First-principles data

At the HSE level, Au substituting for Co (site 2 of 2) in Hf3Zr3Co4Si6 (Amm2) (1 in 12) shows an energy of substitution of 0.4 eV. At the LDA level, the Ti-Pt compound TiPt8 (I4/mmm) shows an electronic density of states near the Fermi level (within about 0.4 eV) of 0.843 states/eV per atom. According to r²SCAN, Ba4O3 (P-43m) has an average electron effective mass of 0.31 m₀. At the HSE level, the (010) surface of MgHg4Te5 (R3m) (9.2 Å film) shows a theoretical energy gap of 1.6 eV. At the HSE level, Mo2CrCN2(11-20) surface (P-6m2) (slab thickness = 4.2 Å) shows an E_vac − EF of 4.2 eV. According to r²SCAN, the magnesium tin zinc oxide MgSnZn2O4 (Cm) has a theoretical direct band gap of 2.213 eV. At the r²SCAN level, LaNiSiN (P4/nmm) shows a lattice parameter a of 3.827 angstrom, a lattice parameter c of 8.325 angstrom, a mass per unit volume of 6.528 g/cm³, a mean nearest-neighbour distance of 2.078 angstrom and a shortest interatomic contact of 1.770 angstrom. At the PET-OMat-S (machine-learned potential) level, the tin cadmium mercury sulfide Sn4CdHg3S8 (P-3m1) (remark: doubtful: the cell and its end members may not have kept one structure) shows an alloy formation enthalpy from the P-3m1 parent compounds SnHgS2 and SnCdS2 of 54.04 meV atom⁻¹. At the HSE12s level, the (11-20) surface of Ti-W-Ru compound Ti3WRu4 (R-3m) (slab thickness = 10.8 Å) shows an electronic density of states near the Fermi level (within about 0.2 eV) of 0.420 states/eV per atom. At the LDA level, the (110) surface of Rh-Sn compound RhSn4 (Ccce) (slab thickness = 5.5 Å) shows an electronic density of states near the Fermi level (within about 0.2 eV) of 0.506 states/eV per atom. At the WC level, a 2D slab of Sn3S2Se4 shows an average electron effective mass of 0.32 m₀. According to BEEF-vdW, neutral antisite germanium on the titanium sublattice in titanium palladium germanide Ti2Pd9Ge (P4/mmm) (48-atom simulation cell) has an electronic density of states near the Fermi level (within about 0.4 eV) of 0.405 states/eV per atom.